DFT results

formula; space group; system; method; remark; result; measured
Sn5S2SeTe2; I4mm; -; HSE; doubtful; onset of the high-absorption region (α ≥ 10/μm) 0.627 eV; -
InGa2BP4; P-4m2; -; HSE; -; calculated smallest direct gap 1.231 eV; -
Ba2ZrSnO6; P4/mmm; -; SevenNet-l3i5 (machine-learned potential); -; compression modulus 146 GPa; -
Rb2KNb3O9; P3m1; under 12 GPa; OFR2; -; "onset of the high-absorption region (α ≥ 10/μm) 2.903 eV; optical reflectivity at a wavelength of 589 nm 21.17 %; index of refraction at 589 nm 2.704; 589 nm extinction coefficient 0.000; index of refraction at 193 nm 1.204; 193 nm extinction coefficient 0.295"; -
ordered Mo0.25W0.75Te2; Cc; -; r²SCAN+D3(BJ); -; "calculated density 8.867 g/cm3; avg. NN distance r_NN 2.739 Å; cell length a 6.999 Å; lattice parameter b 12.56 Å; cell length c 14.64 Å; β (conventional cell) 103.8 deg"; -
VPt; P4/mmm; -; r²SCAN; -; θ_D^el 440.8 K; -
HfZrSTeSe2; Pm; -2.25% biaxial strain in the (100) plane; LDA; -; N(E) within ~0.2 eV of E_F 0.168 states/eV per atom; -
Mg2RuH6; Fm-3m; at 3 GPa; HSE; -; calculated smallest direct gap 4.603 eV; -
SrCaCo8Sn4; I422; -; GGA-PBEsol; -; enthalpy of formation -0.12 eV/atom; -
CsHgScF6; P312; -; SCAN0; -; calculated smallest direct gap 6.448 eV; -
DyHO2; P2_1/m; -; HSE; -; max. atomic spin moment m_s 4.932 μB; ordered moment 9.4 μB (monoclinic, for Dy, 4.2 K)
ordered Sn0.5Si6.5C; P-42m; -; GGA-PBEsol; -; enthalpy of formation 0.23 eV/atom; -
rhombohedral S; R-3; -2.25% biaxial strain in the (11-20) plane; GW (G0W0 from PBEsol); -; calculated bandgap energy 3.64 eV; unstrained S (orthorhombic, Fddd): band gap 2.6 eV
Na3Cu3Sb2Se2S6; P1; -; r²SCAN; -; mean atomic volume 23.9 Å3/atom; -
Ge4Se3Te; Pm; -; LDA; doubtful: it includes the strain energy of another functional's geometry; enthalpy of formation -0.15 eV/atom; -
WPd3Cu2; P4/mmm; (001) biaxial strain, ε = +1%; GGA-PBEsol; -; calculated bandgap energy 0.00 eV; -